| crystal | symmetry | system | theory | remark | isotropic hyperfine coupling constant of ¹⁷⁷Hf [MHz] | axial part (A∥ − A_iso)/2 of the ¹⁷⁷Hf hyperfine tensor [MHz] |
|---|---|---|---|---|---|---|
| monoclinic HfO2 | P21/c | N on O's site next to interstitial Cu, charge +1, spin 1/2, on the O site with 3 Hf at a mean 2.08 Å, about C1 symmetry, nucleus: Hf with 6 O at 2.03 to 2.31 Å and 1 N at 2.09 Å, 3.19 Å from the atom with the most spin | HSE06 hybrid DFT | hardly checked against measurements for such a metal; the isotropic part lacks core polarization | -5.23 | 0.32 |